Task: estimate the r2SCAN result for C at an interstitial site of the asymmetric (1 -5 5)/(-7 -1 1) grain boundary (Σ17, 61.9°) in fluorite CoSi2 (site at rank 97 of 107 in descending stability according to a machine-learned interatomic potential, solute atoms per area 0.99 nm⁻²) (remark: not checked against measurements).
Answer: segregation energy from its most stable site in bulk CoSi2 (negative if bound) 1.48 eV